DFT results

We ran PBEsol ΔSCF on r2SCAN geometries on scandium at the titanium position (ScTi) in anatase (titania) (charge -1, atom: Ti with 6 O at 1.91 to 2.01 Å, 3.1 Å from the defect) (remark: such values missed their lab check, which had only other elements) and found that its Ti 2p core-level shift (CLS) referenced to the ideal bulk crystal is -0.12 eV.